{"compound": "Ta3NbNi4Pt4", "space_group": "Pmm2, #25", "method": "DFT-r2SCAN", "remark": "doubtful: it includes the strain energy of another functional's geometry", "ΔH_mix relative to NbNiPt (Pmmn) and TaNiPt (Pmmn) [meV per atom]": 2.498}